First-principles data

compound & space group & case & expt. & method & formation energy [eV atom⁻¹] \\
\hline
CdS & #186 & - & CdS (wurtzite, P63mc): formation enthalpy = -144.3 kJ/mol (298 K) & r2SCAN & -0.8 \\
Cd4TeS3 & #215 & - & - & r2SCAN & -0.7 \\
Hf12TiN7 & #148 & - & - & PBEsol & -1.3 \\
Ti35V & #187 & - & - & r2SCAN & 0.0 \\
Mg2Ga2Se3S2 & P-3m1 & - & - & r²SCAN+rVV10 & -1.1 \\
Ag2GeO3 & #19 & - & - & HSE06 & -0.9 \\
LiAlS2 & #33 & - & - & HSE06 & -1.4 \\
As2P2S7 & #14 & - & - & r²SCAN+rVV10 & -0.2 \\
TaAl3 & #166 & - & TaAl3 (I4/mmm): formation enthalpy = -95.3 kJ/mol (298 K, Knudsen effusion mass spectrometry) & r2SCAN & 0.0 \\
TaV & #65 & - & - & r2SCAN & 0.1 \\
SrRuO4 & #88 & - & - & r2SCAN & -1.8 \\
half-Heusler CePdBi & - & - & - & r²SCAN+rVV10 & -1.0 \\
Ca3Ni4Ga4 & #217 & - & - & r2SCAN & -0.5 \\
Re7Fe3 & P21 & - & - & r2SCAN & 0.1 \\
Gd16Bi15PO48 & #146 & - & - & r2SCAN & -2.5 \\
face-centered cubic Ru & - & - & - & r2SCAN & 0.1 \\
Ga2ZrCl6 & #14 & - & - & r²SCAN+rVV10 & -1.6 \\
CoSn3 & I41/acd & - & - & r2SCAN & 0.1 \\
TiMo2AlC2 & #194 & - & - & PBEsol & -0.5 \\
NdMn6Ge6 & #38 & - & - & r2SCAN & -0.3 \\
Ge3Te4 & #166 & - & - & r2SCAN & 0.0 \\
UMn & #227 & - & - & r2SCAN & -0.1 \\
UNiSb2 & #129 & - & - & r²SCAN+rVV10 & -0.5 \\
CaCoO3 & #12 & - & - & r2SCAN & -2.0 \\
LiZn3Ga & #63 & - & - & r²SCAN+rVV10 & -0.1 \\
Ti15TcN8 & #44 & - & - & r2SCAN & -1.4 \\
ZrFeCo & #74 & NM calculation & - & r2SCAN & 0.0 \\
CeRhSb & #62 & - & - & r2SCAN & -1.1 \\
CaLaGa & P63/mmc & - & - & r²SCAN+rVV10 & -0.5 \\
YGe64 & #215 & - & - & revTPSS & 0.0 \\
Ti2Rh5Ga & #55 & - & - & r2SCAN & -0.8 \\
CaMgSi & Pnma & - & - & r2SCAN & -0.5 \\